DFT results

compound	space group	method	remark	Pugh's ratio B/G	P-wave velocity VP [km/s]	transverse wave speed cT [km/s]	Debye-averaged speed of sound [km/s]	Debye temperature θD [K]	theoretical minimum κL [W m⁻¹ K⁻¹]
NaCuAsO4	P21/c	r2SCAN meta-GGA	-	2.01	5.74	3.14	3.50	456	1.3
MnPd2	Pnma	r2SCAN meta-GGA	metallic, and in good metals electrons carry most of the heat	2.54	4.86	2.47	2.77	335	0.90
Mg-Ti-Rh compound Mg4TiRh5	P4/mmm	r2SCAN meta-GGA	metallic, and in good metals electrons carry most of the heat	1.98	5.63	3.09	3.45	419	1.1
Na2MnGeO4	Pc	r2SCAN+U	-	2.81	5.51	2.71	3.04	377	1.1
ZnTiN2	I-42d	r2SCAN meta-GGA	-	2.72	7.23	3.59	4.03	524	1.5
Ba2Ga3Ge5 (barium gallium germanide)	P-4m2	r2SCAN meta-GGA	metallic, and in good metals electrons carry most of the heat	2.07	3.85	2.08	2.33	243	0.55
Hf3RhCu2	Cmmm	r2SCAN meta-GGA	metallic, and in good metals electrons carry most of the heat	3.32	4.16	1.93	2.17	252	0.68
Zn2CrN3 (zinc chromium nitride)	Cmc21	r2SCAN meta-GGA	-	2.56	6.89	3.49	3.91	519	1.5
NaAlO2	P41212	r2SCAN meta-GGA	-	2.00	7.23	3.96	4.41	568	1.6
Nb4VNi4P4 (niobium vanadium nickel phosphide)	I4/m	r2SCAN meta-GGA	metallic, and in good metals electrons carry most of the heat	1.92	7.11	3.94	4.39	557	1.5
Gd5Sb3 (gadolinium antimonide)	P63/mcm	r2SCAN+rVV10	metallic, and in good metals electrons carry most of the heat	1.84	3.67	2.06	2.29	224	0.47
Nd2MgCu2	P4/mbm	r2SCAN meta-GGA	metallic, and in good metals electrons carry most of the heat	3.41	3.61	1.66	1.87	194	0.47
Ti2MnB2	P4/mbm	r2SCAN meta-GGA	metallic, and in good metals electrons carry most of the heat	1.22	9.50	5.95	6.56	896	2.5
Mg-In-Sn compound Mg7InSn2	I4/mmm	r2SCAN meta-GGA	metallic, and in good metals electrons carry most of the heat	2.05	4.55	2.48	2.76	284	0.63
LaAu2Al4Ge (lanthanum gold aluminum germanide)	P4/nmm	r2SCAN meta-GGA	metallic, and in good metals electrons carry most of the heat	1.86	4.89	2.74	3.05	337	0.80
CrTaSe4 (chromium tantalum selenide)	P2/m	r2SCAN+rVV10	metallic, and in good metals electrons carry most of the heat	1.79	2.97	1.68	1.86	196	0.44
NaBaP3O9·3H2O	P-1	r2SCAN meta-GGA	-	2.00	4.28	2.34	2.61	341	0.96
Ge3TeSe2	P3m1	r2SCAN+rVV10	-	1.46	3.65	2.18	2.41	248	0.53
Y2Ti2O5Te2	I4/mmm	r2SCAN+rVV10	metallic, and in good metals electrons carry most of the heat	1.69	4.59	2.64	2.93	334	0.80
6H-Ba3Cr2MoO9	-	r2SCAN+U	-	1.64	6.31	3.66	4.06	513	1.4
Sc3Zr3CuTe2	P-62m	r2SCAN meta-GGA	metallic, and in good metals electrons carry most of the heat	1.56	5.46	3.21	3.56	382	0.86
Ba4YMn3O12 (barium yttrium manganese oxide)	R-3m	r2SCAN+U	-	2.46	5.54	2.84	3.18	394	1.1
Y-Zn-Sn compound Y6ZnSn2	P-62m	r2SCAN meta-GGA	metallic, and in good metals electrons carry most of the heat	1.60	4.47	2.61	2.90	283	0.58
Y4CuAl3	P4/mmm	r2SCAN meta-GGA	metallic, and in good metals electrons carry most of the heat	1.75	5.12	2.92	3.24	340	0.76